Simulation summary

ordered Ga0.25Al0.75As in R3m, no. 160, neutral missing aluminum atom (v_Al) (site 3 of 6), supercell size: 48 atoms by r²SCAN => average outward breathing displacement of the defect's nearest neighbours -0.148 Å, largest displacement magnitude among host-lattice atoms 0.159 Å
Cd2HgS3 in P3m1, no. 156, neutral missing cadmium atom (v_Cd) (site 2 of 2), supercell size: 24 atoms by r²SCAN => average outward breathing displacement of the defect's nearest neighbours -0.080 Å, largest displacement magnitude among host-lattice atoms 0.186 Å
CaNi4AsP2 in P4/mmm, no. 123, neutral missing phosphorus atom (v_P), supercell size: 32 atoms by r²SCAN => average outward breathing displacement of the defect's nearest neighbours 0.551 Å, largest displacement magnitude among host-lattice atoms 0.661 Å
CuCoAs in P4/nmm, neutral Co-on-Cu antisite, 24-atom cell by GGA-PBEsol => average outward breathing displacement of the defect's nearest neighbours -0.025 Å, largest displacement magnitude among host-lattice atoms 0.104 Å
In3Ga2AlP6 in Pm, no. 6, neutral missing indium atom (v_In) (site 3 of 3), supercell size: 24 atoms by GGA-PBEsol => average outward breathing displacement of the defect's nearest neighbours -0.293 Å, largest displacement magnitude among host-lattice atoms 0.439 Å
Ir2ZnGa in P4/mmm, neutral Ga-on-Zn antisite, 32-atom cell by r²SCAN => average outward breathing displacement of the defect's nearest neighbours -0.024 Å, largest displacement magnitude among host-lattice atoms 0.029 Å
ordered Ge0.25Si0.75 in P31m, no. 157, neutral missing germanium atom (v_Ge) (site 1 of 2), supercell size: 72 atoms by r²SCAN => average outward breathing displacement of the defect's nearest neighbours -0.113 Å, largest displacement magnitude among host-lattice atoms 0.147 Å
Cs2Al2P2O9 in P-1, no. 2, neutral missing oxygen atom (v_O) (site 4 of 5), supercell size: 45 atoms by r²SCAN => average outward breathing displacement of the defect's nearest neighbours -0.160 Å, largest displacement magnitude among host-lattice atoms 0.168 Å
Co2Mn3O8 in C2/m, neutral Mn-on-Co antisite, 26-atom cell by HSE => average outward breathing displacement of the defect's nearest neighbours 0.039 Å, largest displacement magnitude among host-lattice atoms 0.065 Å
U2W in I4/mmm, neutral U vacancy, 27-atom cell by r²SCAN => average outward breathing displacement of the defect's nearest neighbours -0.037 Å, largest displacement magnitude among host-lattice atoms 0.093 Å
Sr2Cu4GeAs3 in P-4m2, neutral Sr vacancy, 30-atom cell by r²SCAN => average outward breathing displacement of the defect's nearest neighbours -0.047 Å, largest displacement magnitude among host-lattice atoms 0.121 Å
Mg3Ni2Ga in Fd-3m, neutral Mg-on-Ni antisite, 24-atom cell by r²SCAN => average outward breathing displacement of the defect's nearest neighbours 0.079 Å, largest displacement magnitude among host-lattice atoms 0.146 Å
Ga2Al2NP3 in R3m, neutral Al-on-P antisite (next to 3 Al and 1 Ga), 32-atom cell by r²SCAN => average outward breathing displacement of the defect's nearest neighbours 0.138 Å, largest displacement magnitude among host-lattice atoms 0.176 Å
TiMoSTe3 in P3m1, no. 156, neutral sulfur-on-molybdenum antisite (S_Mo), supercell size: 54 atoms by r2SCAN+rVV10 => average outward breathing displacement of the defect's nearest neighbours 0.056 Å, largest displacement magnitude among host-lattice atoms 0.365 Å
TaNb6 in I4/mmm, neutral Ta-on-Nb antisite (site 2 of 3), 35-atom cell by r²SCAN => average outward breathing displacement of the defect's nearest neighbours 0.009 Å, largest displacement magnitude among host-lattice atoms 0.023 Å
Ba3PtO4 in I4/mmm, neutral Ba vacancy (4-fold site), 32-atom cell by r²SCAN => average outward breathing displacement of the defect's nearest neighbours 0.033 Å, largest displacement magnitude among host-lattice atoms 0.249 Å
ZrMnGa5 in P4/mmm, no. 123, neutral zirconium-on-gallium antisite (Zr_Ga) (11-fold site), supercell size: 28 atoms by r²SCAN => average outward breathing displacement of the defect's nearest neighbours 0.019 Å, largest displacement magnitude among host-lattice atoms 0.155 Å
Co13Ni3 in Amm2, no. 38, neutral missing nickel atom (v_Ni) (next to 10 Co and 2 Ni), supercell size: 32 atoms by r²SCAN => average outward breathing displacement of the defect's nearest neighbours -0.032 Å, largest displacement magnitude among host-lattice atoms 0.044 Å
SrScSb in I4/mmm, no. 139, neutral missing antimony atom (v_Sb), supercell size: 30 atoms by r²SCAN => average outward breathing displacement of the defect's nearest neighbours 0.001 Å, largest displacement magnitude among host-lattice atoms 0.066 Å
Ti2NbCN2 in I4mm, no. 107, neutral missing nitrogen atom (v_N) (next to 4 Nb and 2 Ti), supercell size: 54 atoms by r²SCAN => average outward breathing displacement of the defect's nearest neighbours -0.036 Å, largest displacement magnitude among host-lattice atoms 0.071 Å
PdNiIn2Bi in P3m1, no. 156, neutral indium-on-palladium antisite (In_Pd), supercell size: 30 atoms by r²SCAN => average outward breathing displacement of the defect's nearest neighbours 0.060 Å, largest displacement magnitude among host-lattice atoms 0.217 Å
LaHf2Zn9 in R-3m, neutral Hf vacancy, 36-atom cell by r²SCAN => average outward breathing displacement of the defect's nearest neighbours 0.017 Å, largest displacement magnitude among host-lattice atoms 0.117 Å
Au4In3SnSb4 in Cm, no. 8, neutral indium-on-antimony antisite (In_Sb) (site 2 of 4), supercell size: 36 atoms by r²SCAN => average outward breathing displacement of the defect's nearest neighbours 0.006 Å, largest displacement magnitude among host-lattice atoms 0.142 Å
MgHg3Zn2S6 in Cm, no. 8, neutral mercury-on-zinc antisite (Hg_Zn) (site 2 of 2), supercell size: 36 atoms by HSE => average outward breathing displacement of the defect's nearest neighbours 0.165 Å, largest displacement magnitude among host-lattice atoms 0.170 Å
La2PdCu3 in Fmmm, no. 69, neutral palladium-on-lanthanum antisite (Pd_La) (next to 8 Cu and 4 Pd), supercell size: 36 atoms by r²SCAN => average outward breathing displacement of the defect's nearest neighbours -0.143 Å, largest displacement magnitude among host-lattice atoms 0.695 Å
AgRhSnS4 in Imma, no. 74, neutral missing rhodium atom (v_Rh), supercell size: 28 atoms by r²SCAN => average outward breathing displacement of the defect's nearest neighbours 0.140 Å, largest displacement magnitude among host-lattice atoms 0.157 Å
Cs2MnCl6 in Fm-3m, neutral Cl vacancy, 36-atom cell by r²SCAN => average outward breathing displacement of the defect's nearest neighbours 0.185 Å, largest displacement magnitude among host-lattice atoms 0.278 Å
InGa5Sb6 in P1, no. 1, neutral gallium-on-antimony antisite (Ga_Sb) (site 3 of 6), supercell size: 24 atoms by GGA-PBEsol => average outward breathing displacement of the defect's nearest neighbours -0.156 Å, largest displacement magnitude among host-lattice atoms 0.227 Å
Pb8S4Se3Te in P-1, no. 2, neutral missing sulfur atom (v_S) (site 2 of 2), supercell size: 32 atoms by r²SCAN => average outward breathing displacement of the defect's nearest neighbours -0.073 Å, largest displacement magnitude among host-lattice atoms 0.163 Å
Hf2Mo4CN5 in C2, neutral C-on-N antisite (site 2 of 3), 36-atom cell by r²SCAN => average outward breathing displacement of the defect's nearest neighbours -0.011 Å, largest displacement magnitude among host-lattice atoms 0.037 Å
RuPt4Cu2Al in P4/mmm, no. 123, neutral missing copper atom (v_Cu) (next to 4 Al and 8 Pt), supercell size: 32 atoms by r²SCAN => average outward breathing displacement of the defect's nearest neighbours -0.036 Å, largest displacement magnitude among host-lattice atoms 0.093 Å
PtPdNi4 in F-43m, no. 216, neutral missing palladium atom (v_Pd), supercell size: 24 atoms by r²SCAN (remark: doubtful: the result may have an error that comes from the set-up or the analysis) => average outward breathing displacement of the defect's nearest neighbours -0.040 Å